Simulation summary

SrCu₂Ge₂ (I4/mmm), (101)-oriented surface, top layer half a plane of Sr, then Cu by DFT (r2SCAN) → perpendicular relaxation of the outermost strontium atoms away from the slab's central plane -0.15 Å
Bi(HSeO₃)(SeO₃) (Cmc2₁), (010)-oriented surface, top layer O, then H by r2SCAN+rVV10 → perpendicular relaxation of the outermost oxygen atoms away from the slab's central plane 0.07 Å
Ca2Pd6Ge (C2/m), (110) surface, ending in Pd over Ca by DFT (r2SCAN) → perpendicular relaxation of the outermost palladium atoms away from the slab's central plane -0.13 Å
Gd(NO3)(OH)2 (P21), (001) surface, ending in O (out of NO2) over NO (out of NO2) and O by r2SCAN+rVV10 → perpendicular relaxation of the outermost oxygen atoms away from the slab's central plane 0.07 Å
rhombohedral lanthanum cobalt manganite, (101̄4)-oriented surface, top layer O, then O and La₂CoMnO₂ by r2SCAN+U → perpendicular relaxation of the outermost oxygen atoms away from the slab's central plane -0.25 Å
Mg₄TeSe₂S (P4̄m2), (001)-oriented surface, top layer half a plane of Te, then Mg by r2SCAN+rVV10 → perpendicular relaxation of the outermost tellurium atoms away from the slab's central plane 0.21 Å
Sr₂Cu₃O₄Br₂ (I4/mmm), (001)-oriented surface, top layer half a plane of Br, then Sr by DFT (r2SCAN) → perpendicular relaxation of the outermost bromine atoms away from the slab's central plane -0.25 Å
Sc₂Pt₄GaAl (P3̄m1), (101̄0)-oriented surface, top layer half a plane of GaAl, then ScPt₂ by DFT (r2SCAN) → perpendicular relaxation of the outermost gallium atoms away from the slab's central plane -0.10 Å, perpendicular relaxation of the outermost aluminum atoms away from the slab's central plane -0.23 Å
Heusler Ni₂NbGa, (111)-oriented surface, top layer half a plane of Ga, then Ni by DFT (r2SCAN) → perpendicular relaxation of the outermost gallium atoms away from the slab's central plane -0.27 Å
SrLaRh₄ (F4̄3m), (100)-oriented surface, top layer half a plane of La, then 2 Rh by DFT (r2SCAN) → perpendicular relaxation of the outermost lanthanum atoms away from the slab's central plane -0.41 Å
YAlS₃ (Pnma), (010)-oriented surface, top layer half a plane of Al, then S by DFT (r2SCAN) → perpendicular relaxation of the outermost aluminum atoms away from the slab's central plane -0.52 Å
Ca₅Ga₂N₄ (Cmce), (100)-oriented surface, top layer Ca₅Ga₂N₄, then Ca₅Ga₂N₄ by DFT (r2SCAN) → perpendicular relaxation of the outermost gallium atoms away from the slab's central plane -0.20 Å, perpendicular relaxation of the outermost nitrogen atoms away from the slab's central plane -0.09 Å
CsCl-type CsI (Pm-3m), (110) surface, ending in CsI over CsI by r2SCAN+rVV10 → perpendicular relaxation of the outermost iodine atoms away from the slab's central plane 0.01 Å, perpendicular relaxation of the outermost cesium atoms away from the slab's central plane -0.06 Å
In₂ZrF₆ (C2/m), (001)-oriented surface, top layer In, then 2 F by r2SCAN+rVV10 → perpendicular relaxation of the outermost indium atoms away from the slab's central plane 0.02 Å
Ti₃Cu₄ (I4/mmm), (110)-oriented surface, top layer Ti₃Cu₄, then Ti₃Cu₄ by DFT (r2SCAN) → perpendicular relaxation of the outermost copper atoms away from the slab's central plane -0.05 Å
ordered Hg₀.₅Cd₀.₅O (C2/m), (111̄)-oriented surface, top layer O, then HgCd by DFT (r2SCAN) → perpendicular relaxation of the outermost oxygen atoms away from the slab's central plane -0.14 Å
Ce₃AlVS₇ (P6₃), (101̄0)-oriented surface, top layer S, then S and Ce by DFT (r2SCAN) → perpendicular relaxation of the outermost sulfur atoms away from the slab's central plane -0.24 Å
InGeSbO₆ (P4₂nm), (100)-oriented surface, top layer 2 O, then O by DFT (r2SCAN) → perpendicular relaxation of the outermost oxygen atoms away from the slab's central plane 0.17 Å
CuBSeS (I2₁2₁2₁), (012)-oriented surface, top layer S, then Cu₂B₂Se₂ by DFT (r2SCAN) → perpendicular relaxation of the outermost sulfur atoms away from the slab's central plane 0.15 Å
YZnSn (P6₃/mmc), (101̄0)-oriented surface, top layer 0.5 Y (out of 2 Y), then Zn (out of ZnSn), Sn (out of ZnSn), 1.5 Y (out of 2 Y) and ZnSn by DFT (r2SCAN) → perpendicular relaxation of the outermost yttrium atoms away from the slab's central plane -0.30 Å
NbS₂Cl₂ (C2/m), (001)-oriented surface, top layer S, then 2 Cl, S and 2 Nb by r2SCAN+rVV10 → perpendicular relaxation of the outermost sulfur atoms away from the slab's central plane 0.02 Å
orthorhombic gadolinium pyrosilicate (Pnma), (100)-oriented surface, top layer 2 O, then Si by DFT (r2SCAN) → perpendicular relaxation of the outermost oxygen atoms away from the slab's central plane -0.13 Å
SrRu₂Zn₂B (P4/mmm), (101)-oriented surface, top layer half a plane of RuB, then Zn by DFT (r2SCAN) → perpendicular relaxation of the outermost ruthenium atoms away from the slab's central plane -0.11 Å, perpendicular relaxation of the outermost boron atoms away from the slab's central plane -0.03 Å
Ba₂GdNbO₆ (barium gadolinium niobate) (I4/m), (100)-oriented surface, top layer O, then O and Ba₂GdNbO₂ by DFT (r2SCAN) → perpendicular relaxation of the outermost oxygen atoms away from the slab's central plane -0.36 Å
SrInSn (P6₃/mmc), (101̄0)-oriented surface, top layer 0.5 Sr (out of 2 Sr), then In (out of InSn), Sn (out of InSn), 1.5 Sr (out of 2 Sr) and InSn by DFT (r2SCAN) → perpendicular relaxation of the outermost strontium atoms away from the slab's central plane -0.26 Å
Ca₂CuZn₂P₃ (P6₃/mmc), (0001)-oriented surface, top layer Zn, then P by DFT (r2SCAN) → perpendicular relaxation of the outermost zinc atoms away from the slab's central plane -0.22 Å
Y2RhSi3 (P63/mmc), (10-11) surface, ending in Rh over 3 Si and 4 Y by DFT (r2SCAN) → perpendicular relaxation of the outermost rhodium atoms away from the slab's central plane -0.73 Å
Ba₃CaBi₂O₉ (P3̄m1), (011̄2)-oriented surface, top layer half a plane of O, then BaBi by DFT (r2SCAN) → perpendicular relaxation of the outermost oxygen atoms away from the slab's central plane 0.31 Å
NbPtGe (Pnma), (001)-oriented surface, top layer Nb, then Ge by DFT (r2SCAN) → perpendicular relaxation of the outermost niobium atoms away from the slab's central plane -0.27 Å
monoclinic WO2 (P21/c), (011) surface, ending in O over O and W4O4 by r2SCAN+U → perpendicular relaxation of the outermost oxygen atoms away from the slab's central plane -0.16 Å
AgIn₃As₂Te₂ (P4̄m2), (001)-oriented surface, top layer half a plane of Ag, then Te by r2SCAN+rVV10 → perpendicular relaxation of the outermost silver atoms away from the slab's central plane -1.45 Å
Nb₂CP MAX phase, (101̄0)-oriented surface, top layer P (out of Nb₂P), then 2 Nb (out of Nb₂P) and 2 C by DFT (r2SCAN) → perpendicular relaxation of the outermost phosphorus atoms away from the slab's central plane 0.01 Å